Crystal  Space group  System  Functional  Remark  Surface energy γ [J/m²]  measured
AlSi2  I41/amd  (0 0 1)-oriented surface  r²SCAN  -  1.01  -
Y4AsSe3  P4/mmm  (1 1 0)-oriented surface  r²SCAN  -  0.61  -
CdIn2Sn  P4/mmm  (212) surface  r²SCAN  perhaps lowered by a distortion  0.32  -
NbMoGeSi3  P4mm  (1 1 0)-oriented surface  r²SCAN  -  1.99  -
TaSiAs  P4/nmm  (0 0 1)-oriented surface  r²SCAN+rVV10  -  1.21  -
TiNb2C3  P-3m1  (01-12)-oriented surface  r²SCAN  -  1.63  -
ScZrRu2  Fm-3m  (1 1 1)-oriented surface  r²SCAN  -  2.48  -
ScNb2MoC3H  R3m  (0001) surface  GGA-PBEsol  -  1.82  -
BaPbS3  Pnma  (112) surface  r²SCAN  -  0.09  -
Mg2WBe3C4  P-3m1  (10-10) surface  r²SCAN  -  1.85  -
WMoSe2S2  P-6m2  (0001)-oriented surface  r²SCAN+rVV10  -  0.20  -
InSb3O6  Ia-3  (210) surface  r²SCAN+rVV10  perhaps lowered by a distortion  0.07  -
BeAl3As3S  Pmn21  (230) surface  r²SCAN  -  0.62  -
beta-SeO2  -  (0 1 0)-oriented surface  r²SCAN+rVV10  -  0.44  -
Cs7Ag3  P-3m1  (01-16)-oriented surface  GGA-PBEsol  -  0.13  -
GeB2As4O11  C2  (201) surface  r²SCAN  -  0.43  -
BaSrPH  P21/c  (1 1 -1)-oriented surface  r²SCAN+rVV10  -  0.65  -
Sr3Ta2O8  C2/c  (2 2 -1)-oriented surface  r²SCAN  -  0.65  -
Sr2CdSb2  Cmc21  (0 0 1)-oriented surface  r²SCAN+rVV10  may be polar  0.68  -
Zn2Sn2AsP3  C2  (1 1 0)-oriented surface  r²SCAN  may be polar  0.89  -
In2GeS  Pna21  (010) surface  r²SCAN  -  0.46  -
LiCaPO4  P31c  (2-1-12) surface  r²SCAN  -  0.97  -
Sr3Mg2CdZn3Sb6  Pnma  (101) surface  r²SCAN  perhaps lowered by a distortion  0.51  -
Sn4Ge4SeS7  Pm  (0 0 1)-oriented surface  r²SCAN+rVV10  -  0.29  -
Zr3Ni2AlN  Fd-3m  (2 1 1)-oriented surface, spin-restricted  r²SCAN  -  2.14  -
CuCo4InSe8  F-43m  (1 0 0)-oriented surface, spin-restricted  r²SCAN  may be polar  0.51  -
lizardite (Mg3Si2O5(OH)4)  P31m  (10-12)-oriented surface  r²SCAN+rVV10  perhaps lowered by a distortion  1.05  -
FeIr5  Cmmm  (1 3 1)-oriented surface  r²SCAN  -  2.43  -
SrIn2SnO6  R3  (10-14)-oriented surface  r²SCAN  -  1.30  -
GaAs  -  (1 1 0)-oriented surface  r²SCAN+rVV10  -  0.86  surface energy 0.76 J/m² ((110) face, fracture surface energy)
YZrPd6  Fm-3m  (1 0 0)-oriented surface  r²SCAN  -  1.89  -
Ta2Nb2Re3  I4/mmm  (112) surface  GGA-PBEsol  -  3.44  -